* Be2KF5 (space group P321): r2SCAN+rVV10 lowest Γ-point optical vibrational wavenumber 37 1/cm, highest zone-centre phonon wavenumber with the longitudinal-optical (LO) correction 1058 1/cm
* MoTe2O7 (space group Pmn2_1): r2SCAN+D4 lowest Γ-point optical vibrational wavenumber 32 1/cm, highest zone-centre phonon wavenumber with the longitudinal-optical (LO) correction 946 1/cm, smallest principal static dielectric constant 15.81
* V2ReAl2Si4 (space group C222): PBEsol lowest Γ-point optical vibrational wavenumber 110 1/cm, maximum zone-center phonon frequency without the nonanalytic correction 460 1/cm, root-mean-square vibrational frequency 299 1/cm
* lithium fluoride: r2SCAN+rVV10 lowest Γ-point optical vibrational wavenumber 331 1/cm, highest zone-centre phonon wavenumber with the longitudinal-optical (LO) correction 667 1/cm
* Sn4In3P3S4 (space group P1): r2SCAN+rVV10 lowest Γ-point optical vibrational wavenumber 17 1/cm, highest zone-centre phonon wavenumber with the longitudinal-optical (LO) correction 345 1/cm
* Al2Te5 (space group C2/m): r2SCAN+rVV10 lowest Γ-point optical vibrational wavenumber 47 1/cm, highest zone-centre phonon wavenumber with the longitudinal-optical (LO) correction 380 1/cm, average polar-mode frequency ⟨ω⟩ 68 1/cm
* sodium hydrosulfide (space group P6_3mc): r2SCAN+rVV10 lowest Γ-point optical vibrational wavenumber -222 1/cm, highest zone-centre phonon wavenumber with the longitudinal-optical (LO) correction 2680 1/cm
* HfCs2O3 (space group Cmcm): r2SCAN+rVV10 lowest Γ-point optical vibrational wavenumber 28 1/cm, highest zone-centre phonon wavenumber with the longitudinal-optical (LO) correction 868 1/cm
* lead tin fluoride (space group Aem2): r2SCAN+rVV10 lowest Γ-point optical vibrational wavenumber 33 1/cm, highest zone-centre phonon wavenumber with the longitudinal-optical (LO) correction 434 1/cm, smallest principal static dielectric constant 12.77
* Be4O13S3 (space group F-43c): r2SCAN+rVV10 lowest Γ-point optical vibrational wavenumber 62 1/cm, highest zone-centre phonon wavenumber with the longitudinal-optical (LO) correction 1276 1/cm
* NaSbP2Se6 (space group P2_1): r2SCAN+rVV10 lowest Γ-point optical vibrational wavenumber 27 1/cm, highest zone-centre phonon wavenumber with the longitudinal-optical (LO) correction 524 1/cm, average polar-mode frequency ⟨ω⟩ 64 1/cm
* SnLiN (space group P6_3mc): r2SCAN+rVV10 lowest Γ-point optical vibrational wavenumber 26 1/cm, highest zone-centre phonon wavenumber with the longitudinal-optical (LO) correction 556 1/cm, average polar-mode frequency ⟨ω⟩ 320 1/cm
* Th3Li2K2P4 (space group P3m1): r2SCAN lowest Γ-point optical vibrational wavenumber 25 1/cm, maximum zone-center phonon frequency without the nonanalytic correction 439 1/cm, frequency of K vibrating in phase with its periodic images 67 1/cm
* calcium phosphide (space group Pnma): r2SCAN+rVV10 lowest Γ-point optical vibrational wavenumber 71 1/cm, highest zone-centre phonon wavenumber with the longitudinal-optical (LO) correction 349 1/cm
* BiSbSe2S (space group R3m): r2SCAN+rVV10 lowest Γ-point optical vibrational wavenumber 42 1/cm, highest zone-centre phonon wavenumber with the longitudinal-optical (LO) correction 247 1/cm, average polar-mode frequency ⟨ω⟩ 75 1/cm
* lead bromide iodide (space group Pnma): r2SCAN+rVV10 lowest Γ-point optical vibrational wavenumber 24 1/cm, highest zone-centre phonon wavenumber with the longitudinal-optical (LO) correction 145 1/cm